DFT results

[B3LYP-D4/C-PCM with no outer waters] [Mn(C2O4)(H2O)4]⁺ dissolved in water, octahedral, quintet, ligand bound by 2 carboxyl O; ligand, in any protonation state: oxalate: bond distance between the manganese centre and the carboxyl O donor atom = 1.896 Å, r_min(Mn–O_water) = 2.009 Å, longest Mn–OH2 bond length = 2.221 Å
[HSE06 hybrid DFT] zinc blende BN, nitrogen monovacancy neighboring nitrogen-site sulfur (VN–SN), +1 charge state, S = 1/2, symmetry close to Cs (remark: a lower, rearranged state exists): total spin population on the B atoms = 0.82 electrons, total spin population on the N atoms = 0.17 electrons, total spin population on the S atoms = 0.02 electrons
[r2SCAN with a full core hole] a-InGaZnO4 model prepared by cooling at 270 K/ps, O atom (neighbours Ga at 1.95 Å (which has 5 O), Zn at 2.02 Å (5 O), Zn at 2.04 Å (4 O), In at 2.25 Å (5 O)), quenched sample no. 5, free of defects, convolved with a 1 eV broadening function, energies calibrated on the observed peak of ZnO (remark: such values missed their lab check; a learned potential made the glass): photon energy at which the O K-edge absorption cross section first reaches 0.25 Mb = 531.88 eV, O K-edge absorption centroid position in the 528–548 eV window = 538.70 eV, photon energy of the 1st of 3 absorption maxima at the oxygen K edge = 533.7 eV, hν at the 2nd of 3 O K-edge absorption maxima = 538.6 eV, O K-edge XANES peak position (peak 3 of 3) = 541.8 eV
[DD-PBE0 on HSE06 geometries] rutile GeO2 in P42/mnm, Hg on Ge's site, charge +1, spin 1/2, about D2h symmetry, nucleus: Ge with 6 O at 1.84 to 1.92 Å, 2.96 Å from the atom with the most spin, mean of 2 alike: germanium-73 quadrupole coupling constant (QCC) = -20.6 MHz, net unpaired spin inside the atomic Voronoi polyhedron = 0.000 electrons